Calculated properties

Calculations on a surface Zr atom (bonded to 6 O, and to I of the adsorbate; 1.5 Å below the adsorbate-free surface's top heavy atom) beside intact adsorbed SiH2I2 on hydroxyl-covered monoclinic ZrO$_{2}$($\bar{1}$11) with a bridging OH density of 4.5 × 10¹⁴ cm⁻² (θ = 0.75 nm⁻²) with PBEsol ΔSCF on r2SCAN+rVV10 geometries (remark: its lab check passed, but had no case like this; at best metastable, as a reacted form is lower; a bond of the surface opens; less sure for a transition metal in a compound) yield an E$_{B}$(Zr 3d5/2) − E$_{B}$(substrate Zr 3d5/2) of 0.06 eV.